Calculated properties

At the DFT (r2SCAN) level, C14 Ti<sub>2</sub>Ni<sub>3</sub>Si shows a volume of 12 Å³/atom.